CsPSSe2 (Immm), +1.6% uniaxial strain along [100]; hybrid DFT (HSE06); longest S–neighbour distance in the first coordination sphere: 2.140 Å; mean transverse normal strain: -0.212 %
Sr2HfS4 (Pbam), uniaxial [010] strain of -0.5%; DFT (r2SCAN); longest S–neighbour distance in the first coordination sphere: 2.638 Å; mean transverse normal strain: 0.153 %
GaAlS2Se (Cm), -2.4% uniaxial strain along [010]; DFT (r2SCAN); longest S–neighbour distance in the first coordination sphere: 2.331 Å; mean transverse normal strain: 0.465 %
InS (Pnnm), +0.5% biaxial strain in the (100) plane; DFT (r2SCAN); longest S–neighbour distance in the first coordination sphere: 2.563 Å; out-of-plane strain ε⊥ for the (100) orientation: -1.149 %
SO2 (P1), under an applied pressure of 0.5 GPa; HSE06+D3; longest S–neighbour distance in the first coordination sphere: 1.427 Å; volume strain εV: -7.151 %
HfZrS4 (C2/m), uniaxial [010] strain of -4.5%; r2SCAN+D3(BJ); longest S–neighbour distance in the first coordination sphere: 2.574 Å; mean transverse normal strain: 0.877 %
orthorhombic GeS (Pnma), uniaxial [001] strain of -0.8%; r2SCAN+rVV10; longest S–neighbour distance in the first coordination sphere: 2.438 Å; mean transverse normal strain: 0.173 %
In2TeS4 (C2/m), -2.25% biaxial strain in the (001) plane; HSE06+D3; longest S–neighbour distance in the first coordination sphere: 2.557 Å
S (Cmcm), under an applied pressure of 6 GPa; HSE06+D3; longest S–neighbour distance in the first coordination sphere: 1.851 Å; volume strain εV: -24.74 %
Mg2Zn2S3Te (Amm2), under an applied pressure of 3 GPa; hybrid DFT (HSE06); longest S–neighbour distance in the first coordination sphere: 2.475 Å; volume strain εV: -4.657 %
Cu2Ga2Se3S (C2), under an applied pressure of 4 GPa; hybrid DFT (HSE06) (remark: doubtful: two programs disagree under PBEsol); longest S–neighbour distance in the first coordination sphere: 2.285 Å
Hg4Se3S (Amm2), uniaxial [010] strain of -4.5%; DFT (r2SCAN); longest S–neighbour distance in the first coordination sphere: 2.636 Å; mean transverse normal strain: 1.560 %
Ba2SrCaS4 (P2/m), +2.25% uniaxial strain along [100]; hybrid DFT (HSE06); longest S–neighbour distance in the first coordination sphere: 3.201 Å; mean transverse normal strain: -0.580 %
Tl2Au2Se3S (Amm2); DFT (r2SCAN); longest S–neighbour distance in the first coordination sphere: 2.394 Å
enargite-type Cu3PS4; DFT (r2SCAN); longest S–neighbour distance in the first coordination sphere: 2.323 Å
Ag2Al2Se2TeS (P1), under an applied pressure of 2 GPa; DFT (r2SCAN); longest S–neighbour distance in the first coordination sphere: 2.530 Å; volume strain εV: -3.914 %
Cu2CdGeSSe3 (Cm), under an applied pressure of 3 GPa; DFT (r2SCAN); longest S–neighbour distance in the first coordination sphere: 2.534 Å; volume strain εV: -4.000 %
Au2SbAsS4 (P1), -3% equibiaxial strain in (010); DFT (r2SCAN); longest S–neighbour distance in the first coordination sphere: 2.767 Å; out-of-plane strain ε⊥ for the (010) orientation: 2.688 %
Sn2PtS4Se2 (C2/m), +0.5% equibiaxial strain in (100); r2SCAN+D3(BJ); longest S–neighbour distance in the first coordination sphere: 2.595 Å; out-of-plane strain ε⊥ for the (100) orientation: -0.706 %
Sr2H4SeS3 (Cm), uniaxial [001] strain of -3%; r2SCAN+D3(BJ); longest S–neighbour distance in the first coordination sphere: 1.342 Å; mean transverse normal strain: 1.195 %
NbAsS (Immm), uniaxial [001] strain of -3%; DFT-PBEsol; longest S–neighbour distance in the first coordination sphere: 2.636 Å; mean transverse normal strain: 1.045 %
InGaS2 (Pmn21), -2.4% uniaxial strain along [010]; DFT (r2SCAN); longest S–neighbour distance in the first coordination sphere: 2.524 Å; mean transverse normal strain: 2.240 %
As4S3O (P1), -1.5% equibiaxial strain in (001); r2SCAN+D3(BJ); longest S–neighbour distance in the first coordination sphere: 2.309 Å; out-of-plane strain ε⊥ for the (001) orientation: 1.068 %
Zr2TiSSe5 (Cm), under an applied pressure of 2 GPa; r2SCAN+D3(BJ); longest S–neighbour distance in the first coordination sphere: 2.534 Å; volume strain εV: -5.104 %